## Os2IrSi4 (I41/a)
r²SCAN results
shear elastic modulus: 100 GPa
Young's modulus of elasticity: 259 GPa

## BeP2 (Pna21), carriers: electrons
PBEsol, with HSE06's band energies results
electron mobility μe along the most favorable axis, from full electron–phonon matrix elements: 660 cm²/Vs
μ(m*_DOS/m0)^(3/2) for electrons: 680 cm²/Vs
momentum relaxation time τm of electrons: 140 fs
magnitude of the Seebeck coefficient at an electron concentration of 10¹⁸ cm⁻³ in that model: 430 uV/K
percentage of n-type resistivity due to acoustic-phonon scattering, rounded to the nearest 5%: 5 %
HSE06 electron DOS effective mass: 1.12 m_e

## SnGeSeS (No. 160)
Boltzmann equation in r2SCAN+rVV10 results
ratio of coherence conductivity κc to total lattice thermal conductivity κL at 300 K (BTE with the r2SCAN functional): 1.26 %
ratio of maximum to minimum directional lattice thermal conductivity at 300 K from the Boltzmann transport equation with the r2SCAN functional: 7.08
worst-direction phonon thermal conductivity kph at 300 K (Boltzmann transport, r2SCAN): 0.95 W/(m K)
average phonon linewidth-to-frequency ratio at 300 K from the Boltzmann transport equation with r2SCAN: 1.66 %
r2SCAN BTE lattice thermal conductivity at 300 K, averaged over x, y and z: 4.82 W/(m K)

## Ca2ScTaO6 (No. 11)
r²SCAN results
ε(0): 42.3

## Zn11SiSb9As (No. 1)
r²SCAN results
shear elastic modulus: 37 GPa
Young's modulus of elasticity: 91 GPa

## LiLaPt2O4(211) surface (No. 131)
r²SCAN results
remark: perhaps lowered by a distortion
surface energy: 1.10 J m-2

## PaRhSn (No. 216)
r²SCAN results
volume per atom: 23.6 Å³ per atom

## Mg4P6N12Te (No. 186)
first-order quasi-harmonic phonons in HSE06 (with r2SCAN's k-mesh correction) results
lowest principal CTE at 300 K (HSE06): 0.5 ppm/°C
largest absolute eigenvalue of the HSE06 thermal expansion tensor αij at 300 K: 2 ppm/°C

## TmGaAl (P-6m2)
GGA-PBEsol results
E_f: -0.58 eV atom⁻¹

## In3SnO6 (No. 148)
r2SCAN, with independent particles results
extinction coefficient k of the film at 365 nm: 0.04
film n at 365 nm: 1.79

## UWO6 (No. 14)
r2SCAN+U results
bulk elastic modulus: 19 GPa

## TaBO4 (tantalum borate) (No. 141), temperature: 300
r²SCAN results
lattice thermal conductivity along [001] at 300 K obtained by solving the BTE with r2SCAN force constants: 51.82 W/(m K)

## Zr4NbN5 (No. 87)
r²SCAN results
density: 7.43 g/cc
decomposition energy (negative if stable): 51 meV atom⁻¹
cohesive energy Ec: 7.09 eV atom⁻¹
D(EF): 0.24 per eV per atom

## CdAsP (No. 24), temperature: 600, bands: hse06, carriers: holes, doping: 19
strained cells' levels (r2SCAN, without spin-orbit coupling) results
DP constant for holes: 0.4 eV

## Dy2O3 (R-3c)
HSE results
remark: 4f levels left out
theoretical Eg (direct): 6.01 eV
observed: Dy2O3 (Ia-3): band gap = 5.0 eV

## NaCaTi3NbV2Co6Sb8 (Pm)
r²SCAN results
density: 6.82 g/cc
decomposition energy (negative if stable): 35 meV atom⁻¹
cohesive energy Ec: 4.21 eV atom⁻¹